Simulation summary

| Compound | Symmetry | Case | Method | Result |
|---|---|---|---|---|
| Li2MgH4 | Pbam | - | DFT (r2SCAN) | density 1.07 g/cm^3; formation energy with respect to competing phases 20 meV per atom; atomisation energy per atom 2.39 eV per atom |
| HfOS | P213 | (221) surface | r2SCAN+rVV10 | surface energy γ 1.23 J m⁻² |